First-principles data

triclinic Ba2Sr2Ge2AsSe7 (No. 1), two dopants in close proximity by GGA-PBEsol (remark: doubtful: the reference from which the result counts may be unsound) => interaction energy of the pair (negative for attraction) -1.176 eV
BaNb6AgO9 (Pmm2), middle pair by SevenNet-0 (machine-learned potential) => interaction energy of the pair (negative for attraction) 1.132 eV
trigonal Mg9Zr3Zn2Cu22 (No. 157), middle one of the dopant pairs by HISS (remark: doubtful: it includes the strain energy of another functional's geometry) => interaction energy of the pair (negative for attraction) -0.106 eV
monoclinic Zr2Co12GaSi6 (No. 6), two dopants in close proximity by GGA-PBEsol => interaction energy of the pair (negative for attraction) 0.422 eV
monoclinic Ni12CrGe5 (No. 12), two dopants in close proximity by HSE (remark: doubtful: it includes the strain energy of another functional's geometry) => interaction energy of the pair (negative for attraction) 0.507 eV
Sn2Bi10Se9O12 (Amm2), middle pair by GGA-PBEsol (remark: doubtful: the cells may differ in a second way, such as a distortion that only some of them made, so their differences needn't come from the stated change) => interaction energy of the pair (negative for attraction) -0.087 eV
triclinic Gd2Nb2PO7 (No. 1), distant dopant pair by PBEsol+U (remark: doubtful: it includes the strain energy of another functional's geometry) => interaction energy of the pair (negative for attraction) -1.862 eV
monoclinic Ti11PbAl4O2 (No. 6), two dopants in close proximity by GGA-PBEsol => interaction energy of the pair (negative for attraction) -0.141 eV
orthorhombic Sr6Y3CdAg5 (No. 65), two dopants in close proximity by CHGNet 0.3.0 (machine-learned potential) (remark: doubtful: it relaxed to a cell whose proportions differ from the given one's by over 8%) => interaction energy of the pair (negative for attraction) 0.018 eV
orthorhombic ordered TiTa0.5Nb0.5Al5Hg (No. 25), two dopants in close proximity by optB88-vdW (remark: doubtful: it includes the strain energy of another functional's geometry) => interaction energy of the pair (negative for attraction) -0.831 eV
Sc2Cu2Hf2AsS7 (Pmc21), far pair by PET-MAD-S 1.6 (machine-learned potential) (remark: doubtful: the cell, or its vacuum, may be too small for this result) => interaction energy of the pair (negative for attraction) 0.031 eV
monoclinic Si10C9Br (No. 8), two dopants in close proximity by GGA-PBEsol (remark: doubtful: the cells may differ in a second way, such as a distortion that only some of them made, so their differences needn't come from the stated change) => interaction energy of the pair (negative for attraction) -0.980 eV